Calculated properties

| Compound | Symmetry | Case | Theory | Mean isomer shift δ with respect to CaSnO3 or SnO2 [mm/s] |
|---|---|---|---|---|
| PrCuSn2 | Cmcm | 119Sn Mössbauer spectrum | DFT (r2SCAN) | 1.87 |
| tetragonal BaRuSn3 | I4mm | 119Sn Mössbauer effect | DFT (r2SCAN) | 2.15 |
| tetragonal Zr3Cu4Sn4 | I-42m | 119Sn Mössbauer effect | DFT (r2SCAN) | 1.66 |
| ScZr3Sn2C2 | P3m1 | 119Sn Mössbauer spectrum | DFT (r2SCAN) | 2.12 |
| Au4GaSn5 | Immm | 119Sn Mössbauer spectrum | DFT (r2SCAN) | 2.43 |
| monoclinic Sn4Te3Se | P2/c | 119Sn Mössbauer effect | r2SCAN+rVV10 | 3.52 |
| orthorhombic NbSn3 | Imm2 | 119Sn Mössbauer effect | DFT (r2SCAN) | 2.24 |
| AuSn4SeS2 | P2/m | 119Sn Mössbauer spectrum | DFT (r2SCAN) | 3.23 |
| monoclinic Ba3Ag4Sn8 | C2/m | 119Sn Mössbauer effect | DFT (r2SCAN) | 2.22 |
| tetragonal Ba2Ag3InSn4 | P-4m2 | 119Sn Mössbauer effect | DFT (r2SCAN) | 2.11 |
| triclinic Cu2NiSnSe4 | P1 | 119Sn Mössbauer effect | DFT (r2SCAN) | 1.98 |
| CaMg3Sn2 | C2/m | 119Sn Mössbauer spectrum | DFT (r2SCAN) | 1.95 |